Simulation summary

ordered In0.25Al0.75N (No. 160) | HSEsol+SOC | calculated band gap 2.49 eV
Rb2CaSn2Se4 (C2/m), (010) surface, 4.2 Å film | HSE06 hybrid DFT | calculated band gap 1.83 eV
Al4NP3 (No. 160) | HSE06 hybrid DFT | calculated band gap 1.19 eV
TiRu3Al2, (010) film, about 13 Å thick ({110} on the underlying cubic axes) | HSE03 | calculated band gap 0.00 eV
Mn8Ga3Ge (No. 38) | HSE06 hybrid DFT | calculated band gap 0.00 eV
TaRhNi4 (No. 216) | rMS-RPBEl | calculated band gap 0.00 eV
(100)-oriented Li5CuO4 surface (No. 12), 6.7 Å film | HSEsol | calculated band gap 2.37 eV
Mg3YCu3, (0001) film, about 9 Å thick (on the ordered crystal's own axes), with Li for the outermost Mg | GGA-PBEsol | calculated band gap 0.00 eV
Mg2Cd2SeTe3 (No. 38) | GLLB-SC | calculated band gap 2.33 eV
In5Ga3Te4Se4 (No. 8) | r2SCAN+D3(BJ)-ATM | calculated band gap 0.60 eV
KLi2SbSe4 (No. 121) | r2SCAN meta-GGA | calculated band gap 1.66 eV
niobium monoxide (NbO) (No. 221), (110) face, 6.9 Å film | GGA-PBEsol | calculated band gap 0.00 eV; vs experiment: bulk NbO (NaCl type, Pm-3m): band gap = 0 eV (a metal, no gap)
(010)-oriented Y3BiTe2 surface (No. 12), 13.0 Å film | r2SCAN+SOC | calculated band gap 0.00 eV
YMoN3 (Ama2), (100) surface, 3.7 Å film | HSE06 hybrid DFT | calculated band gap 2.38 eV
(010)-oriented Mg2La3Pt2AuIn surface (No. 38), 19.7 Å film | v2-sregTM | calculated band gap 0.00 eV
(010)-oriented MnFeGe surface (No. 59), 9.4 Å film | HSE06 hybrid DFT | calculated band gap 0.00 eV
Zr2PdAl (P4/mmm), (110) surface, 8.5 Å film | HSE12s | calculated band gap 0.00 eV
SrTl, (110) film, about 8 Å thick, with Mg for the outermost Sr | WC | calculated band gap 0.00 eV
Pt4Pd5Zn4, (110) film, about 14 Å thick (on the ordered crystal's own axes), with Ir for the outermost Pt | GGA-PBEsol | calculated band gap 0.00 eV
(110)-oriented Hf4CuZn3 surface (No. 123), 4.6 Å film | r2SCAN meta-GGA | calculated band gap 0.00 eV
(100)-oriented W2Al5 surface (No. 127), 18.2 Å film | HSE06 hybrid DFT | calculated band gap 0.00 eV
(110)-oriented ordered PdIn0.5Ga0.5 surface (No. 123), 8.7 Å film | GGA-PBEsol | calculated band gap 0.00 eV
(100)-oriented RhAg8 surface (No. 139), 8.5 Å film | HSE06 hybrid DFT | calculated band gap 0.00 eV
MgCdHg2Se4 (P-1) | HSE06 hybrid DFT | calculated band gap 1.89 eV